First-principles data

formula; space group; theory; net spin moment [μ_B/atom]
Li4InGa3O8; P4332; r2SCAN+rVV10; 0.00